PBEsol run on α-cristobalite SiO2(101) surface with 4.9 single silanol groups per nm², band of the Mo-O stretch of O bonded to Mo (one mode per cell) at the reacting site before the step O-MoOCl3* + NH3 → O-MoOCl2(NH2)* + HCl (earlier: MoOCl4 binds at O-H and loses Cl as HCl), simulation cell of 1.6 nm² finished: mean length of the stretching bonds = 1.658 Å